Simulation summary

At the TASK level, a near-interface Si vacancy in SiO₂/Si₀.₇₅Ge₀.₂₅(001) with the Si₀.₇₅Ge₀.₂₅ strained to match Si (at a depth of 5.0 Å in the Si₀.₇₅Ge₀.₂₅ from interface 1, with 1 Ge + 3 Si as nearest neighbors) (remark: one site in one model; one charge is only metastable; a nearby site is lower; a lower state of another sort isn't counted; not converged with the cell's size; the same calculation in HSE06 missed its lab check) shows a transition level above valence band of Si0.75Ge0.25 (+1/0) of -0.19 eV.